{"compound": "MnP2Se2", "space_group": "P-3m1", "method": "LDA", "remark": "doubtful", "DOS spin polarization near E_F [%]": -16.64}
{"compound": "ErV2", "space_group": "P6/mmm", "method": "HSE", "DOS spin polarization near E_F [%]": 0.42, "maximum local spin moment [Bohr magnetons]": 3.015}
{"compound": "titanium manganese arsenide (TiMnAs)", "space_group": "P-62m", "system": "magnetic ordering: UUD", "method": "GGA-PBEsol", "DOS spin polarization near E_F [%]": 11.61, "maximum local spin moment [Bohr magnetons]": 1.430, "energy relative to the solution from a ferromagnetic initial guess [meV per Mn atom]": -41.91}
{"compound": "vanadium titanium molybdenum sulfide (VTiMoS6)", "space_group": "P3m1", "method": "r2SCAN+rVV10", "DOS spin polarization near E_F [%]": -20.99, "maximum local spin moment [Bohr magnetons]": 0.997}